DFT results

At the r²SCAN level, Al1 Ge1 O3 (space group P-31m) shows a dE_g/dT near 300 K (fixed lattice, r2SCAN phonons) of -0.573 meV/K.
At the r²SCAN level, O4 Pb1 Zr1 (space group Cmmm) shows a dE_g/dT near 300 K (fixed lattice, r2SCAN phonons) of -0.299 meV/K.